r2SCAN+U and PBEsol+U run on Co₂F₆Mg [#146] finished: highest infrared-active longitudinal optical mode frequency = 552 cm^-1
r2SCAN+U and HSE06 run on Ba₂GdMoO₆ [#12] finished: highest infrared-active longitudinal optical mode frequency = 744 cm^-1
r2SCAN+U and HSE06 run on Ca₄F₁₀Mn [#166] finished: highest infrared-active longitudinal optical mode frequency = 480 cm^-1
r²SCAN run on Rb₂O₂ (rubidium peroxide) [#71] finished: highest infrared-active longitudinal optical mode frequency = 302 cm^-1
PBEsol+U run on CuO (cupric oxide) [#131] finished: highest infrared-active longitudinal optical mode frequency = 608 cm^-1
r2SCAN and r2SCAN+rVV10 run on Sr2GeSe4 [Ama2] finished: highest infrared-active longitudinal optical mode frequency = 293 cm^-1
r2SCAN+U and HSE06 run on SrSnVO5 [C2/c] finished: highest infrared-active longitudinal optical mode frequency = 841 cm^-1
r2SCAN and r2SCAN+rVV10 run on SeS (selenium monosulfide) [#19] finished: highest infrared-active longitudinal optical mode frequency = 393 cm^-1